## amorphous InGaZnO4 quenched at 270 K/ps, O vacancy (charge +1; the missing O was bonded to 1 In, 1 Ga and 2 Zn; nearest metals Ga at 1.9 Å, In at 2.2 Å, Zn at 2.4 Å, Zn at 2.6 Å and Ga at 3.4 Å)
r²SCAN results
remark: not checked against measurements; a learned potential made the glass; this form is never the stable one in HSE06
overall ESR hyperfine broadening from In, Ga and H nuclei (standard deviation σ): 91.3 mT
square root of the second central moment of the full EPR spectrum due to In, Ga and H hyperfine interactions without the nucleus contributing most: 39.3 mT
spin participation number divided by the number of atoms in the cell (N ≈ 170): 0.039